[PBE+D3] ordered Mg₀.₂₅Cd₀.₂₅Zn₀.₅O [Pm, no. 6], [001] axis strained uniaxially by -1%: mean electron effective mass = 0.17 m_e
[r2SCAN+D3(BJ)] TaPI [P-6m2], P-6m2 order with 5% unlike pairs: density = 8.031 g/cm³, mean distance to the nearest neighbour = 2.634 Å, lattice constant a = 3.536 Å, lattice constant c = 25.89 Å
[PET-MAD-S 1.6 (machine-learned potential)] ordered Zr₀.₅Ti₀.₅O₂ [Cmmm, no. 65], -1.6% equibiaxial strain in (100): volume = 11.3 Å³/atom
[PBE] HfWN₂ [P6̄, no. 174], +2.4% equibiaxial strain in (0001), other strain components zero: mean distance to the nearest neighbour = 2.133 Å, shortest distance from W to its first shell of neighbours = 2.047 Å, longest distance from W to its first shell of neighbours = 2.189 Å
[PBE] RuCoAl₂ [P4/mmm, no. 123]: resistivity times mean free path, ρλ (mean over directions) = 9.972 10⁻¹⁶ Ω m², resistivity times mean free path, ρλ (in the basal plane) = 9.621 10⁻¹⁶ Ω m², resistivity times mean free path, ρλ (along c) = 10.76 10⁻¹⁶ Ω m², Poisson's ratio (Hill average) = 0.257, longitudinal speed of sound in a polycrystal = 6.903 km/s, transverse speed of sound in a polycrystal = 3.950 km/s
[PBEsol] beta-Sn₃N₄ [P6₃/m, no. 176], [0001] axis strained uniaxially by -3%: mean transverse strain = 0.823 %
[PBE] Pb₃ZrTi₂O₉ [Cmmm, no. 65], at 4 GPa: mean electron effective mass = 0.68 m_e
[PBE] TiNbCN [P4/mmm, no. 123]: density of states within about 0.2 eV of the Fermi level = 0.380 states/eV per atom, mean Fermi velocity = 7.255 10⁵ m/s
[r2SCAN] Nb₂FePt₃ [R3̄m, no. 166] (remark: not the ground state): density of states within about 0.2 eV of the Fermi level = 0.728 states/eV per atom, spin polarisation near the Fermi level = -5.58 %, largest spin moment on one atom = 3.125 μB
[BLYP] GeSiN2O [Cc], +2% uniaxial strain along [010], other dimensions held: mean electron effective mass = 0.49 m_e
[r2SCAN] AlBiFe₂O₆ [R3, no. 146]: net magnetic moment = 0.00 μB/atom
[PBE] ScHf₃ [P6₃/mmc, no. 194], [0001] axis strained uniaxially by -0.8%: density of states within about 0.2 eV of the Fermi level = 0.726 states/eV per atom, energy relative to the unstrained cell = 0.707 meV/atom, uniaxial stress, positive in tension = -1.269 GPa
[PBEsol] NaAsF6 [Fm-3m]: static dielectric constant = 3.6
[LDA] W2Sn2S5Te3 [P3m1], +1% biaxial strain in the (0001) plane, other dimensions held: density of states within about 0.4 eV of the Fermi level = 0.241 states/eV per atom
[PBEsol] Co₃Ni₃Sb₂ [P4mm, no. 99]: lattice constant a = 3.663 Å, lattice constant c = 7.306 Å, density = 10.10 g/cm³, mean distance to the nearest neighbour = 2.574 Å
[r2SCAN] ZrNCl, nanosheet, in-plane εxx = εyy = -2.4%: electron affinity = 4.07 eV